{"compound": "tetragonal intermetallic Ti2Mo2AgCu5", "space_group": "P4mm", "method": "PET-OMat-S (machine-learned potential)", "remark": "without LO-TO splitting", "maximum zone-center phonon frequency (no LO-TO splitting) [cm⁻¹]": 278}
{"compound": "monoclinic Mn2GeCl6", "space_group": "C2/m", "method": "rVV10", "remark": "without LO-TO splitting", "maximum zone-center phonon frequency (no LO-TO splitting) [cm⁻¹]": 239}